Simulation summary

Compound & Space group & Case & Theory & Remark & Result \\
\hline
MgSc$_{2}$Hf & R-3m, rhombohedral & (10-10) face, thickness t = 9.2 Å & r2SCAN meta-GGA & - & near-Fermi-level density of states (DOS, window half-width ≈ 0.2 eV) 1.250 states/eV per atom \\
Ti$_{3}$CuAl$_{2}$ & P2/m, monoclinic & (001) face, thickness t = 13.7 Å & r2SCAN meta-GGA & - & near-Fermi-level density of states (DOS, window half-width ≈ 0.2 eV) 1.102 states/eV per atom \\
Mn & P6$_{3}$/mmc, hexagonal & - & HSE06 hybrid DFT & - & near-Fermi-level density of states (DOS, window half-width ≈ 0.2 eV) 0.759 states/eV per atom; average electron speed at the Fermi level 4.139 10⁵ m/s \\
Hf$_{2}$RuAu$_{6}$ & C2/m, monoclinic & (100) face, thickness t = 12.0 Å & optB88-vdW & - & near-Fermi-level density of states (DOS, window half-width ≈ 0.2 eV) 0.452 states/eV per atom \\
Mg$_{6}$Ir$_{2}$Ag & P-3m1, trigonal & - & DFT-LDA & - & near-Fermi-level density of states (DOS, window half-width ≈ 0.2 eV) 0.428 states/eV per atom \\
Sc$_{3}$GaO & P6$_{3}$/mmc, hexagonal & - & r2SCAN meta-GGA & - & near-Fermi-level density of states (DOS, window half-width ≈ 0.2 eV) 1.003 states/eV per atom \\
CaZrP & P4/nmm, tetragonal & (100) face, thickness t = 10.3 Å & DFT (PBEsol) & - & near-Fermi-level density of states (DOS, window half-width ≈ 0.2 eV) 0.650 states/eV per atom \\
TaMnPt2 & I4/mmm & (100) surface, 5.8 Å film & HSE03 & - & near-Fermi-level density of states (DOS, window half-width ≈ 0.2 eV) 0.552 states/eV per atom; DOS spin polarization near E$_{F}$ 5.22 %; highest spin moment of any atom 4.531 Bohr magnetons \\
Hf$_{2}$ZrIrN & Cmcm, orthorhombic & - & r2SCAN meta-GGA & - & near-Fermi-level density of states (DOS, window half-width ≈ 0.2 eV) 0.432 states/eV per atom \\
Mg2Ni3P & P63/mmc & (10-10) surface, 8.5 Å film & DFT (PBEsol) & - & near-Fermi-level density of states (DOS, window half-width ≈ 0.2 eV) 0.617 states/eV per atom \\
alpha-USi$_{2}$ & - & (100) face, thickness t = 7.7 Å & r2SCAN meta-GGA & - & near-Fermi-level density of states (DOS, window half-width ≈ 0.2 eV) 1.890 states/eV per atom \\
Au$_{6}$AgIn$_{2}$ & - & thin (100)-oriented layer, thickness ~9 Å, Cu replacing the outermost In atoms & HSE06 hybrid DFT & - & near-Fermi-level density of states (DOS, window half-width ≈ 0.2 eV) 0.242 states/eV per atom \\
MgZr$_{2}$Rh & P4mm, tetragonal & (110) face, thickness t = 6.8 Å & HSE06 hybrid DFT & - & near-Fermi-level density of states (DOS, window half-width ≈ 0.2 eV) 0.496 states/eV per atom \\
CrRh5 & P-62m & (10-10) surface, 4.0 Å film & r²SCAN+rVV10 & - & near-Fermi-level density of states (DOS, window half-width ≈ 0.2 eV) 1.423 states/eV per atom; DOS spin polarization near E$_{F}$ 18.77 %; highest spin moment of any atom 2.848 Bohr magnetons \\
Ir$_{4}$Cu & I4/m, tetragonal & (101) face, thickness t = 6.4 Å & DFT (PBEsol) & - & near-Fermi-level density of states (DOS, window half-width ≈ 0.2 eV) 1.194 states/eV per atom \\
Zr$_{4}$GeC$_{2}$As & P-6m2, hexagonal & (11-20) face, thickness t = 5.0 Å & DFT (PBEsol) & - & near-Fermi-level density of states (DOS, window half-width ≈ 0.2 eV) 0.497 states/eV per atom \\
Ta$_{2}$CSeTe & P3m1, trigonal & 2D sheet, layer count 1 & DFT (PBEsol) & - & near-Fermi-level density of states (DOS, window half-width ≈ 0.2 eV) 0.191 states/eV per atom \\
Sn5Se6 & C2/m & (010) surface, 6.1 Å film & r2SCAN meta-GGA & doubtful & near-Fermi-level density of states (DOS, window half-width ≈ 0.2 eV) 0.323 states/eV per atom \\
BaHfAu2Ga2 & P-6m2 & (11-20) surface, 8.9 Å film & HISS+SOC & - & near-Fermi-level density of states (DOS, window half-width ≈ 0.2 eV) 0.486 states/eV per atom \\
Sc$_{6}$BiSe$_{3}$ & P2$_{1}$/m, monoclinic & (010) face, thickness t = 5.8 Å & HSE06 hybrid DFT & - & near-Fermi-level density of states (DOS, window half-width ≈ 0.2 eV) 0.555 states/eV per atom \\
CaRuAsF & P4/nmm, tetragonal & (100) face, thickness t = 12.1 Å & GAM & - & near-Fermi-level density of states (DOS, window half-width ≈ 0.2 eV) 0.319 states/eV per atom \\
AgIn$_{8}$ & I4/mmm, tetragonal & (110) face, thickness t = 13.9 Å & HSE06 hybrid DFT & - & near-Fermi-level density of states (DOS, window half-width ≈ 0.2 eV) 0.373 states/eV per atom \\
TiMo$_{3}$ & Immm, orthorhombic & - & DFT (PBEsol) & - & near-Fermi-level density of states (DOS, window half-width ≈ 0.2 eV) 0.648 states/eV per atom; average electron speed at the Fermi level 5.190 10⁵ m/s \\
Fe$_{2}$Pt$_{2}$Ni$_{5}$ & - & thin (100)-oriented layer, thickness ≈ 12 Å, indices referred to the ordered cell, Mn substituted for the outermost Ni & DFT-LDA & - & near-Fermi-level density of states (DOS, window half-width ≈ 0.2 eV) 1.203 states/eV per atom; DOS spin polarization near E$_{F}$ -40.52 %; highest spin moment of any atom 3.179 Bohr magnetons \\
CaPt2In & P63/mmc & (10-10) surface, 7.9 Å film & r2SCAN meta-GGA & doubtful & near-Fermi-level density of states (DOS, window half-width ≈ 0.2 eV) 0.416 states/eV per atom \\
PtPdTeSe3 & Pc & (010) surface, 18.0 Å film & DFT (PBEsol) & - & near-Fermi-level density of states (DOS, window half-width ≈ 0.2 eV) 0.392 states/eV per atom \\
Au$_{4}$CuGa$_{2}$ & Pbam, orthorhombic & (110) face, thickness t = 10.9 Å & BEEF-vdW & - & near-Fermi-level density of states (DOS, window half-width ≈ 0.2 eV) 0.310 states/eV per atom \\
Ba$_{2}$In & Pnma, orthorhombic & (100) face, thickness t = 7.8 Å & r2SCAN meta-GGA & - & near-Fermi-level density of states (DOS, window half-width ≈ 0.2 eV) 1.339 states/eV per atom \\
Ba3CuIn & C2/m & - & vdW-DF-cx & - & near-Fermi-level density of states (DOS, window half-width ≈ 0.2 eV) 0.979 states/eV per atom \\
HfNbMn$_{2}$ & P4/mmm, tetragonal & (110) face, thickness t = 4.3 Å & r2SCAN meta-GGA & - & near-Fermi-level density of states (DOS, window half-width ≈ 0.2 eV) 1.058 states/eV per atom; DOS spin polarization near E$_{F}$ -28.36 %; highest spin moment of any atom 3.066 Bohr magnetons \\
NiCu & Pnma, orthorhombic & (100) face, thickness t = 3.5 Å & HSE06 hybrid DFT & - & near-Fermi-level density of states (DOS, window half-width ≈ 0.2 eV) 0.227 states/eV per atom; DOS spin polarization near E$_{F}$ -15.99 %; highest spin moment of any atom 0.938 Bohr magnetons \\
GdBi & Fm-3m, cubic & - & MS-B86bl & - & near-Fermi-level density of states (DOS, window half-width ≈ 0.2 eV) 0.140 states/eV per atom; highest spin moment of any atom 6.847 Bohr magnetons \\